| crystal | case | functional | remark | initial-state Bader charge of N (no core hole) [e] | QTAIM charge of N in the presence of the core hole, including the hole's charge [e] | increase in the adsorbate's Bader electron population with the core hole (an overestimate of the charge transfer) |
|---|---|---|---|---|---|---|
| bare β-Si3N4(0001) | N atom (in C3H8N; bonded to 2 C, and to Si of the surface) of the adsorbed product of the step Hf(NEtMe)4 → Hf(NEtMe)3* + NEtMe*, coverage 0.67 per nm² | r²SCAN on r²SCAN+rVV10 geometries | the surface is metastable, as it has a lower form; the product may have lower forms | -1.55 | -1.33 | 0.19 |